Calculated properties

Calculations on a Ta_{Nb} center (5-fold site) in C1 Hf2 N2 Nb2 (Imm2) (25% Ta substitution) with HSE06 yield an electronic density of states near the Fermi level (within about 0.4 eV) of 0.303 states/eV per atom.
Calculations on Cu1 Mn1 Rh1 Se4 (Imma) with r²SCAN (remark: not the ground state) yield an electronic density of states near the Fermi level (within about 0.4 eV) of 0.370 states/eV per atom, a spin polarization ratio near the Fermi energy of 49.01 % and a largest single-site spin moment (m_max) of 3.595 μB.
With vdW-DF-cx, we obtain for Bi5 In1 Mg6 (P-1) an electronic density of states near the Fermi level (within about 0.4 eV) of 0.364 states/eV per atom.
Calculations on a Ni_{Ru} center in Co3 Mo1 Ru3 W1 (P-6m2) (1 out of 9) with GGA-PBEsol yield an electronic density of states near the Fermi level (within about 0.4 eV) of 0.884 states/eV per atom.
With optB88-vdW, we obtain for infinite-layer CaCuO2 an electronic density of states near the Fermi level (within about 0.4 eV) of 0.172 states/eV per atom.
Calculations on a neutral V_{Mg} center in As3 Mg4 (I-43d) (calculated in a cell of 56 atoms) with MS0 yield an electronic density of states near the Fermi level (within about 0.4 eV) of 0.509 states/eV per atom.
Calculations on a neutral V_{Pt} center (site 1 of 3) in Cu3 Pt5 (R-3m) (calculated in a cell of 32 atoms) with r²SCAN yield an electronic density of states near the Fermi level (within about 0.4 eV) of 0.727 states/eV per atom.
Calculations on a Si_{Ga} center in Au1 Ga1 Zr6 (Pm-3) (1 out of 4) with GAM yield an electronic density of states near the Fermi level (within about 0.4 eV) of 0.993 states/eV per atom.
Calculations on SnSi3C (R3m) with r²SCAN+SOC yield an electronic density of states near the Fermi level (within about 0.4 eV) of 0.131 states/eV per atom.
With HSE06, we obtain for a Ti_{Mo} center in A15 Mo3Ir (1 out of 24) an electronic density of states near the Fermi level (within about 0.4 eV) of 0.790 states/eV per atom.
With vdW-DF2, we obtain for NbS2 (niobium disulfide) (Cm) an electronic density of states near the Fermi level (within about 0.4 eV) of 0.754 states/eV per atom.
With WC, we obtain for Cu1 Pt14 Ta1 (P4/mmm) an electronic density of states near the Fermi level (within about 0.4 eV) of 1.086 states/eV per atom.
With SCAN+rVV10, we obtain for Pd substituting for Si (12-fold site) in TiSi2 (C2/c) (1 in 20) an electronic density of states near the Fermi level (within about 0.4 eV) of 0.340 states/eV per atom.
With HSE06+D3(BJ), we obtain for a Cl_{Br} center in TiOBr (titanium oxybromide) (Pmmn) (1 out of 8) (remark: doubtful: the average over energy may be far from the value at the Fermi level itself, and can even change the other way) an electronic density of states near the Fermi level (within about 0.4 eV) of 0.172 states/eV per atom.
Calculations on Mo2 Ta5 W5 (C2/m) with GGA-PBEsol yield an electronic density of states near the Fermi level (within about 0.4 eV) of 0.562 states/eV per atom.
With GGA-PBEsol, we obtain for a neutral V_{Hf} center (site 2 of 2) in Hf4 In1 N2 Zn1 (P-6m2) (calculated in a cell of 32 atoms) an electronic density of states near the Fermi level (within about 0.4 eV) of 0.399 states/eV per atom.
With LDA, we obtain for a Sb_{Pb} center (6-fold site) in Pb2 Pd3 Se2 (R-3m) (1 out of 8) an electronic density of states near the Fermi level (within about 0.4 eV) of 0.369 states/eV per atom.
Calculations on Ga8 Ir5 La4 Mg2 Rh1 (I-42m) with GGA-PBEsol yield an electronic density of states near the Fermi level (within about 0.4 eV) of 0.674 states/eV per atom and a mixing enthalpy with respect to P-4m2 MgLa2Ir3Ga4 and P-4m2 MgLa2Rh3Ga4 of 0.634 meV per atom.
Calculations on Hf substituting for W (next to 11 Pd and 1 W) in W3Pd13 (Amm2) (1 in 6) with r²SCAN+D3(BJ) yield an electronic density of states near the Fermi level (within about 0.4 eV) of 0.671 states/eV per atom.
Calculations on Ga4 La3 Pd2 Pt2 (Immm) with r²SCAN yield an electronic density of states near the Fermi level (within about 0.4 eV) of 0.682 states/eV per atom, a Voigt–Reuss–Hill shear modulus of 17.43 GPa, a polycrystalline Young's modulus (Hill) of 49.19 GPa, a highest zone-center phonon frequency of the computed cell of 212.6 cm-1, a mixing enthalpy with respect to Immm La3Pd4Ga4 and Immm La3Pt4Ga4 of -29.24 meV per atom and an isotropic Poisson ratio (VRH) of 0.411.
Calculations on a Mo_{Nb} center in Ir2 Nb1 Rh1 (P4/mmm) (1 out of 8) with HSE06 yield an electronic density of states near the Fermi level (within about 0.4 eV) of 0.310 states/eV per atom.
Calculations on TaS2 (tantalum disulfide) (R-3m) with vdW-DF-cx yield an electronic density of states near the Fermi level (within about 0.4 eV) of 0.474 states/eV per atom.
Calculations on a Nb_{Pd} center in In3 Pd2 (P-3m1) (8.33% Nb substitution) with GGA-PBEsol yield an electronic density of states near the Fermi level (within about 0.4 eV) of 0.385 states/eV per atom.
With rev-vdW-DF2, we obtain for Nb3Se2 (Fmmm) (remark: doubtful: the average over energy may be far from the value at the Fermi level itself, and can even change the other way) an electronic density of states near the Fermi level (within about 0.4 eV) of 0.533 states/eV per atom.